Calculated properties

Ni₁₂Pt₃Al intermetallic (space group P4/mmm) was studied in r²SCAN, with independent particles, where its Im(ñ) of the film at 365 nm equals 2.88 and its thin-film refractive index (n) at λ = 365 nm equals 1.46.

Ti₄CO (space group I4₁md) was studied in DFT (r2SCAN), where its shear modulus equals 107 GPa and its Young's modulus equals 271 GPa.

Within Boltzmann equation in r²SCAN, Mg₃SbN (space group Pm3̄m) is found to have an off-diagonal share of the lattice thermal conductivity at 300 K from r2SCAN Boltzmann transport of 3.43 %, a κ_L anisotropy (max/min) at 300 K from the r²SCAN phonon BTE of 1.00, a lowest directional κ_L at 300 K (r2SCAN, phonon BTE) of 8.80 W m⁻¹ K⁻¹, a mean phonon Γ/ω at 300 K (r2SCAN BTE) of 1.42 %, a r2SCAN BTE lattice thermal conductivity at 300 K, averaged over x, y and z of 8.80 W m⁻¹ K⁻¹ and a r²SCAN κ_l,avg at T = 300 K and grain size d = 20 nm of 4.33 W m⁻¹ K⁻¹.

CdSnGeAsP (space group P1) was studied in r²SCAN+rVV10 (remark: without scattering by electrons), where its lattice contribution to the thermal conductivity along a at 300 K (Boltzmann transport, r2SCAN functional) equals 3.92 W m⁻¹ K⁻¹, its lattice thermal conductivity along the b axis at 300 K (BTE, r2SCAN) equals 3.51 W m⁻¹ K⁻¹, its lattice thermal conductivity κ_L in the c direction at 300 K from the phonon BTE with the r2SCAN functional equals 2.60 W m⁻¹ K⁻¹, its isotopically pure average lattice thermal conductivity at 300 K (r2SCAN, BTE) equals 3.34 W m⁻¹ K⁻¹ and its phonon thermal conductivity κ_ph in the direction where it is highest, from the Boltzmann equation with r2SCAN at 300 K equals 3.92 W m⁻¹ K⁻¹.

magnesium dititanate (MgTi₂O₅) (space group Cmcm) (temperature: 300) was studied in Boltzmann equation in PET-MAD, on a structure that the potential relaxed and DFT didn't, where its relative weight of the Wigner coherence term in κ_lat at 300 K (BTE with an ML interatomic potential) equals 9.22 %, its fraction of the scattering of heat-carrying phonons arising from four-phonon (4ph) processes at 300 K in a Boltzmann transport calculation with a machine learning interatomic potential (MLIP) equals 8.6 %, its mean free path above which phonons carry half of the heat at 300 K (Boltzmann transport, machine-learned potential) equals 41.3 nm, its 300 K lattice thermal conductivity (LTC) along a from the Peierls–Boltzmann equation using a machine-learned potential equals 9.73 W m⁻¹ K⁻¹, its lattice thermal conductivity along the b axis at 300 K from the Boltzmann transport equation with a machine-learning potential equals 7.64 W m⁻¹ K⁻¹ and its lattice contribution to the c-axis thermal conductivity at 300 K from Boltzmann transport theory with a machine learning potential (MLP) equals 6.66 W m⁻¹ K⁻¹.

Y₃GaO₆ (yttrium gallium oxide) (space group R3̄) (temperature: 300) was studied in DFT (r2SCAN), where its lattice thermal conductivity κ_L in the c direction at 300 K from the phonon BTE with the r2SCAN functional equals 7.48 W m⁻¹ K⁻¹.

Within Boltzmann equation in r²SCAN, spinel CrLiGeO₄ (space group Imma) (remark: without scattering by spins) is found to have a κ_L anisotropy (max/min) at 300 K from the r²SCAN phonon BTE of 1.16, a lowest directional κ_L at 300 K (r2SCAN, phonon BTE) of 24.55 W m⁻¹ K⁻¹ and a mean phonon thermal conductivity at 300 K calculated with the r2SCAN functional of 27.04 W m⁻¹ K⁻¹.

Mg₃ZnS₄ (magnesium zinc sulfide) (space group Pmn2₁) was studied in hybrid DFT (HSE06), where its theoretical E_g^dir equals 4.21 eV, its density equals 2.51 g cm⁻³ and its E_compound − E_competing phases equals 16 meV/atom.